{"compound": "ZnS (zinc sulfide)", "space_group": "F-43m, no. 216", "system": "(111)[11-2] shear loading, all other σ_ij = 0", "method": "r²SCAN", "d(Zn–S) of the most stretched bond at shear strain γ = 0% [Å]": 2.335, "d(Zn–S) of the most stretched bond at shear strain γ = 1.4% [Å]": 2.336, "d(Zn–S) of the most stretched bond at shear strain γ = 3.5% [Å]": 2.339, "d(Zn–S) of the most stretched bond at shear strain γ = 7% [Å]": 2.343, "d(Zn–S) of the most stretched bond at shear strain γ = 10.5% [Å]": 2.348, "d(Zn–S) of the most stretched bond at shear strain γ = 14% [Å]": 2.353}